DFT results

Formula, Space group, Theory, Result
LiRu, Pm3̄m, r²SCAN, density 7.21 g/cm³; cohesive energy 3.37 eV/atom; states at Fermi level 0.599 per eV per atom
ZnBe₂Br₆, Pmm2, r²SCAN, electronic permittivity 3.39
CaNbB₄, P6/mmm, r²SCAN, phonon-limited resistivity at 300 K along the best direction in r2SCAN 16.41 μΩ cm; ratio of the highest to the lowest resistivity by direction in r2SCAN 2.3; phonon-limited resistivity at 77 K by Ziman's formula 1.02 μΩ cm; rise of the phonon-limited resistivity with temperature at 300 K in r2SCAN 0.507 % per K; Drude lifetime of the electrons at 300 K in r2SCAN 11.8 fs; plasma energy in r2SCAN 4.53 eV
Ag₂HgI₃Cl, P1, r²SCAN, volume 36 Å³/atom
Hf2Ge, I4/mcm, r²SCAN, density 12.39 g/cm³; states at Fermi level 0.37 per eV per atom
kyawthuite (bismuth antimonate), -, "a calculation of effective masses (r2SCAN on HSE06's structure, without spin-orbit coupling)", "hole mass in the lightest direction 0.96 mₑ; hole mass in the heaviest direction 17.12 mₑ; holes' distance to the next band at their edge 0.21 eV; electrons' least distance to the next band, among the states near their edge 0.60 eV; holes' least distance to the next band, among the states near their edge 0.10 eV"
La₅Sn₃C, P6₃/mcm, "a learned potential, on a structure that the potential relaxed and DFT didn't", "volume by a learned potential, on a structure that it relaxed and DFT didn't 29.49 Å³ per atom; formation energy by a learned potential, on a structure that it relaxed and DFT didn't -0.729 eV per atom; energy above rivals by a learned potential, on a structure that it relaxed and DFT didn't 31 meV per atom"
KZnScTe₃, Cmcm, r²SCAN, formation energy -1.2 eV/atom
defect chalcopyrite cadmium gallium telluride, -, r2SCAN+rVV10, static dielectric constant 11
BaPb₂Br₂F₄, I4/mmm, r2SCAN+rVV10, volume 21 Å³/atom
Cu2BeZn, P4/mmm, GGA-PBE, magnetic moment 0.0 μB/atom
Tl₁₂V₄As₂O₂₁, P3̄1m, r²SCAN, magnetic moment 0.0 μB/atom